Simulation summary

tetragonal MgPd6Bi (P4/mmm, No. 123)
functional: r2SCAN meta-GGA
lightness (L*): 83
a*: 1
CIELAB b*: 1
C* value in CIELAB color space: 1

Ba2IrSbN (P4/mmm)
functional: r2SCAN+rVV10
formation energy from the elements: -0.86 eV atom⁻¹

tetragonal Rb4SiSe4 (P4_2/nmc, No. 137)
functional: r2SCAN + spin-orbit coupling
magnitude of the valence-band spin splitting: 0.00 meV
valence-band spin-splitting coefficient α: 0.00 eV Å
magnitude of the conduction-band spin splitting: 0.00 meV
CB spin-splitting coefficient α: 0.00 eV Å

tetragonal ordered Mg0.75Zn0.25Pd (I4/mmm, No. 139)
functional: r2SCAN meta-GGA
ε_2 at 3 eV excluding the intraband (Drude) term: 6.7
ε_2 at 5 eV excluding the intraband (Drude) term: 4.6

Ni21Ge2B6 (Fm-3m)
functional: r2SCAN meta-GGA
B 2p electron count per atom (filled states): 2.8
E_F-referenced center of mass of the occupied B 2p partial DOS: -4.90 eV

trigonal Ba3U2SnS9 (P-3m1, No. 164)
functional: r2SCAN+rVV10
Sn 5s-band center vs. VBM (occupied states): -7.26 eV
Sn 5p electron count per atom (filled states): 1.9
S 3p electron count per atom (filled states): 4.7
S 3p-band center vs. VBM (occupied states): -3.15 eV

monoclinic LiMnIrO6 (C2, No. 5)
functional: r2SCAN meta-GGA
hole eff. mass (9° from a): 1.9 m₀
valence-band hole effective mass at an angle of 9° to the reciprocal axis c*: 2.8 m₀
b-axis hole mass m_h,b: 4.5 m₀

NiTiTeO6 (P-31c)
functional: r2SCAN+U
V/N: 10.9 Å³/atom

maghrebite (MgAl2(AsO4)2(OH)2·8H2O)
functional: r2SCAN meta-GGA
bulk/shear modulus ratio: 1.76
longitudinal wave speed c_L: 6.28 km/s
transverse wave speed c_T: 3.57 km/s
average sound speed v_avg: 3.97 km/s
θ_D: 579 K
lower limit of lattice thermal conductivity: 1.8 W m⁻¹ K⁻¹

monoclinic BaAs3 (C2/m, No. 12)
functional: r2SCAN+rVV10
product of resistivity and electron mean free path along the least favourable axis: 803 ×10⁻¹⁶ Ω m²

orthorhombic VMn2NiP2 (Pmc2_1, No. 26)
functional: r2SCAN meta-GGA
ħω_p: 0.34 eV
rms electron group velocity at E_F: 0.79 ×10⁵ m/s
product of resistivity and mean free path: 370 ×10⁻¹⁶ Ω m²
minimum plasma energy ħω_p: 0.31 eV
Drude plasma energy (maximum over directions): 0.35 eV
ρ × λ (best axis): 341 ×10⁻¹⁶ Ω m²

tetragonal RhO2 (P4_2/mnm, No. 136)
functional: r2SCAN meta-GGA
ε_2 at 0.5 eV excluding the intraband (Drude) term: 15
ε_2 at 0.75 eV excluding the intraband (Drude) term: 12
ε_2 at 1 eV excluding the intraband (Drude) term: 9.3
ε_2 at 1.25 eV excluding the intraband (Drude) term: 11
ε_2 at 1.5 eV excluding the intraband (Drude) term: 8.8
ε_2 at 2 eV excluding the intraband (Drude) term: 3.4